Crystal, Symmetry, Functional, Remark, Mixing energy relative to Tl2VF6 and Tl2VCl6 in the Fm-3m structure [meV per atom]
Tl2VCl3F3, "Fmm2, #42", optB86b-vdW+U, doubtful: it includes the strain energy of another functional's geometry, -82.83